## Zr3As (Pm-3n)
WC results
mean density of states in a window of roughly ±0.2 eV centred on EF: 1.346 states/eV per atom

## Cu2YBiO6 (R3)
r²SCAN+rVV10 results
remark: doubtful
calculated bandgap energy: 0.41 eV

## Mg2CdZnTe4 (magnesium cadmium zinc telluride) (I-42m)
DFT (PBEsol) results
K0: 40 GPa

## BaCo2Sb2 (Fmmm)
hybrid DFT (HSE06) results
mean density of states in a window of roughly ±0.4 eV centred on EF: 0.359 states/eV per atom
spin polarization near the Fermi level: -11.30 %
highest spin moment of any atom: 1.817 μB

## ScSb2Se2S2Br (C2/m)
DFT (r2SCAN) results
relative permittivity εr (electronic contribution, averaged over directions): 8.548
n_avg (long-wavelength limit, mean over directions): 2.924

## Mg2La3In (P4/mmm)
DFT (PBEsol) results
GH: 19.80 GPa
Hill Young's modulus EH: 50.87 GPa
elastic modulus C11: 50.65 GPa
elastic modulus C12: 35.06 GPa
elastic modulus C13: 33.73 GPa
elastic modulus C33: 48.10 GPa

## Sc2ZrInO (scandium zirconium indium oxide) (P4/mmm)
MS-PBEl results
volume: 18.0 Å³/atom

## intermetallic TaNbCu3Al3 (P4mm)
HSEsol results
calculated bandgap energy: 0.00 eV